DFT results

CaMg2Sb2 (P-3m1) by diffusion Monte Carlo on cohesion (with LDA's fixed nodes) → E_coh (DMC) 2.89 eV/atom